DFT results

Crystal; Theory; Remark; Conduction-band offset ΔE_c (insulator relative to the semiconductor) [eV]
a-Si0.9Al0.1N1.3 on top of 4H-SiC; r2SCAN with hybrid band edges; "a learned potential made the glass; this method failed a lab check: barrier for electrons"; 1.05